At the optB86b-vdW on r2SCAN geometries level, Ta on Mo's site in MoSi2 (I4/mmm) (remark: not checked against measurements; may not be converged with the cell's size) shows a Ta impurity formation energy, referenced to bulk Ta and bulk Mo of 0.35 eV.

At the DFT (r2SCAN) level, Naᵢ in nickel monosilicide (NiSi) (Pnma, No. 62) (remark: not checked against measurements; it pushes an atom of Ni off its site) shows an impurity formation energy of Na with μ_Na = E_bulk(Na) of 4.05 eV.

At the PBEsol on r2SCAN geometries level, Cuᵢ in cobalt disilicide (CoSi₂) (Fm3̄m, No. 225) (remark: not checked against measurements; a lower, disordered structure isn't counted; it pushes an atom of Co off its site) shows an impurity formation energy of Cu with μ_Cu = E_bulk(Cu) of 0.52 eV.

According to optB86b-vdW on r2SCAN geometries, Cu on W's site in W2N (I41/amd) (remark: not checked against measurements; the host's order may not be its lowest) has a Cu impurity formation energy, referenced to bulk Cu and bulk W of 0.47 eV.

According to PBEsol on r2SCAN geometries, an extra Rb atom in amorphous Si3N4 (charge +1, Fermi level at mid-gap, mean over cells' lowest sites) (remark: not checked against measurements; a learned potential made the glass; the guest binds to a flaw of the glass in some cells; the glass settled further in some cells) has an E_sol vs. bulk Rb of -0.26 eV and a solution energy referenced to the isolated Rb atom of -1.09 eV.

At the RPBE on rescaled r2SCAN geometries level, Cl at a vacancy trap on the Ta sublattice of tantalum mononitride (TaN) (P6̄2m, No. 189) (the lowest of the inequivalent Ta sites, Cl next to 1 Ta and 6 N, including the vacancy's formation, Cl taken from Cl2 gas, removed Ta referred to the pure element) (remark: not checked against measurements) shows a solution energy without ZPE correction of 5.93 eV and a dissolution energy with r2SCAN zero-point correction of 5.96 eV.

According to optB86b-vdW on r2SCAN geometries, Au on N's site in TiAlN2 (I41/amd) (an ordered alloy) (remark: not checked against measurements) has an Au impurity formation energy, referenced to bulk Au and N₂ of 9.62 eV.

At the r2SCAN+rVV10 level, one Xe atom in SiO₂ in a low-density amorphous state (at one cell's lowest site, centred 3.6 Å from the nearest atom of the undisturbed glass, closest contact Xe to O 3.62 Å) (remark: not checked against measurements; the glass is a bond-switching model) shows a ΔE_sol (free gas → dissolved state, negative if exothermic) of -0.33 eV and a zero-point energy (ZPE) contribution to the energy of solution of 0.00 eV.

According to DD-PBE0 on r2SCAN geometries, an additional rhodium atom in the amorphous HfO₂ matrix (charge +2, Fermi level at mid-gap, mean over cells' lowest sites) (remark: not checked against measurements; a learned potential made the glass; the glass settled further in some cells) has a solution energy referenced to the isolated Rh atom of -2.45 eV.

According to HSE06 on r2SCAN geometries, interstitial Ru in a-SiCN:H with 39 at.% H (charge -1, Fermi level at mid-gap, mean over cells' lowest sites) (remark: not checked against measurements; the glass is a bond-switching model) has a solution energy referenced to the isolated Ru atom of -2.58 eV.

At the PBEsol on r2SCAN geometries level, an additional gold atom in the amorphous Ti₃₇Al₂₇C₃₆ matrix (relaxed from the largest voids, mean over sites) (remark: not checked against measurements; a learned potential made the glass) shows an E_sol vs. bulk Au of -0.58 eV.

According to r2SCAN on r2SCAN+rVV10 geometries, one CH4 molecule in organosilicate glass (SiCOH) in porous form (methyl:Si = 2:3, cell formula Si₂₇C₁₈O₄₅H₅₄) (at one cell's lowest site, centred 2.82 Å from the nearest atom of the undisturbed glass, closest contact H to H 2.53 Å) (remark: not checked against measurements; the glass is a bond-switching model) has a ΔE_sol (free gas → dissolved state, negative if exothermic) of -0.07 eV.

According to DFT (r2SCAN), an additional cobalt atom in the amorphous Si₂N₂O matrix (charge +1, Fermi level at mid-gap, mean over cells' lowest sites) (remark: not checked against measurements; a learned potential made the glass; the guest binds to a flaw of the glass in some cells) has an E_sol vs. bulk Co of 2.11 eV and a solution energy referenced to the isolated Co atom of -2.52 eV.

At the r2SCAN+rVV10 on r2SCAN geometries level, an interstitial In atom in low-density a-SiO₂ (charge 0, mean over cells' lowest sites) (remark: not checked against measurements; the glass is a bond-switching model) shows an E_sol vs. bulk In of 2.05 eV and a solution energy referenced to the isolated In atom of -0.60 eV.

According to RPBE on r2SCAN geometries, Ru on Mo's site in MoC (P-6m2) (rich limits set by the pure elements or spontaneous vacancies, ignoring other compounds) (remark: not checked against measurements) has a Ru impurity formation energy in the Mo-rich limit, referenced to bulk Ru of 0.94 eV and a Ru impurity formation energy in the C-rich limit, referenced to bulk Ru of 0.57 eV.

According to PBEsol on rescaled r2SCAN geometries, vacancy-trapped argon in metallic rhodium (Rh) (Fm3̄m, No. 225) (Ar next to 12 Rh, including the vacancy's formation, Ar taken from Ar gas) (remark: not checked against measurements) has a solution energy without ZPE correction of 7.24 eV and a dissolution energy with r2SCAN zero-point correction of 7.27 eV.

At the r2SCAN+rVV10 on r2SCAN geometries level, an extra In atom in amorphous Si3N4 (charge +2, Fermi level at mid-gap, mean over cells' lowest sites) (remark: not checked against measurements; a learned potential made the glass; the guest binds to a flaw of the glass in some cells; the glass settled further in some cells) shows an E_sol vs. bulk In of 2.50 eV and a solution energy referenced to the isolated In atom of -0.15 eV.

According to r2SCAN+rVV10 on r2SCAN geometries, an added Bi atom in organosilicate glass (SiCOH), methyl-to-silicon ratio 2:3 (charge -1, Fermi level at mid-gap, mean over cells' lowest sites) (remark: not checked against measurements; the glass is a bond-switching model) has an E_sol vs. bulk Bi of 3.99 eV and a solution energy referenced to the isolated Bi atom of 1.44 eV.

According to r2SCAN on r2SCAN+rVV10 geometries, one Kr atom in HfO₂ in the amorphous state (at one cell's lowest site, centred 1.68 Å from the nearest atom of the undisturbed glass, closest contact Kr to O 2.65 Å) (remark: not checked against measurements; a learned potential made the glass; bonds of the glass change) has a ΔE_sol (free gas → dissolved state, negative if exothermic) of 2.71 eV.

At the r2SCAN+rVV10 on r2SCAN geometries level, an additional potassium atom in the amorphous Al₂O₃ matrix (charge +1, Fermi level at mid-gap, mean over cells' lowest sites) (remark: not checked against measurements; a learned potential made the glass; the glass settled further in some cells) shows an E_sol vs. bulk K of -1.48 eV and a solution energy referenced to the isolated K atom of -2.39 eV.

According to DFT (r2SCAN), an additional tungsten atom in the amorphous WN matrix (relaxed from the largest voids, mean over sites) (remark: not checked against measurements; a learned potential made the glass) has an E_sol vs. bulk W of 0.69 eV.

At the rev-vdW-DF2 on r2SCAN+rVV10 geometries level, one He atom in Al₂O₃ in the amorphous state (at one cell's lowest site, centred 2.5 Å from the nearest atom of the undisturbed glass, closest contact He to O 2.53 Å) (remark: not checked against measurements; a learned potential made the glass) shows a ΔE_sol (free gas → dissolved state, negative if exothermic) of 0.18 eV.

At the RPBE on rescaled r2SCAN geometries level, Hᵢ in tantalum monocarbide (TaC) (Fm3̄m, No. 225) (most stable site, H next to 1 C, H taken from H2 gas) (remark: not checked against measurements) shows a solution energy without ZPE correction of 2.27 eV and a dissolution energy with r2SCAN zero-point correction of 2.43 eV.

At the DFT (r2SCAN) level, an extra Co atom in amorphous HfO2 (charge -1, Fermi level at mid-gap, mean over cells' lowest sites) (remark: not checked against measurements; a learned potential made the glass; the glass settled further in some cells) shows an E_sol vs. bulk Co of 3.39 eV and a solution energy referenced to the isolated Co atom of -1.23 eV.

At the DFT (r2SCAN) level, an additional ruthenium atom in the amorphous Ta₄N₅ matrix (relaxed from the largest voids, mean over sites) (remark: not checked against measurements; a learned potential made the glass; the glass settled further at some sites) shows an E_sol vs. bulk Ru of 0.92 eV.

According to RPBE on rescaled r2SCAN geometries, Hᵢ in Ti₂CN (I4₁/amd, No. 141) (most stable site, H next to 1 C, H taken from H2 gas) (remark: not checked against measurements) has a solution energy without ZPE correction of 1.66 eV and a dissolution energy with r2SCAN zero-point correction of 1.84 eV.

According to rev-vdW-DF2 on r2SCAN+rVV10 geometries, one HCl molecule in amorphous sp²-bonded BN (at one cell's lowest site, centred 2.8 Å from the nearest atom of the undisturbed glass, closest contact H to N 2.34 Å) (remark: not checked against measurements; the glass is a bond-switching model; for the intact gas, which may also react with the glass) has a ΔE_sol (free gas → dissolved state, negative if exothermic) of -0.15 eV.

According to DFT (r2SCAN), Nᵢ in hafnium metal (Hf) (P6₃/mmc, No. 194) (most stable site, N next to 6 Hf, N taken from NH3 with release of H2) (remark: this method missed its lab check on heats of solution) has a solution energy without ZPE correction of -3.32 eV and a dissolution energy including zero-point vibrational energy of -3.75 eV.

According to r2SCAN on r2SCAN+rVV10 geometries, one Ar atom in GeS₂ in the amorphous state (at one cell's lowest site, centred 3.77 Å from the nearest atom of the undisturbed glass, closest contact Ar to S 3.76 Å) (remark: not checked against measurements; a learned potential made the glass) has a ΔE_sol (free gas → dissolved state, negative if exothermic) of -0.08 eV.

According to PBEsol on r2SCAN geometries, Coᵢ in titanium (Ti) (P6₃/mmc, No. 194) (remark: not checked against measurements) has an impurity formation energy of Co with μ_Co = E_bulk(Co) of 0.95 eV.

At the r2SCAN+rVV10 on rescaled r2SCAN geometries level, Cᵢ in OsAl (Pm3̄m, No. 221) (most stable site, C next to 2 Al and 4 Os, C taken from CH4 with release of H2) (remark: not checked against measurements) shows a solution energy without ZPE correction of 2.80 eV and a dissolution energy with r2SCAN zero-point correction of 2.25 eV.

According to PBE0-D3(BJ) on r2SCAN+rVV10 geometries, one HF molecule in hydrogenated amorphous silicon carbide (a-SiC:H, 42 at.% H, Si₄₀C₄₄H₆₀ cell) (at one cell's lowest site, centred 2.38 Å from the nearest atom of the undisturbed glass, closest contact H to C 1.79 Å) (remark: not checked against measurements; the glass is a bond-switching model) has a ΔE_sol (free gas → dissolved state, negative if exothermic) of -0.42 eV.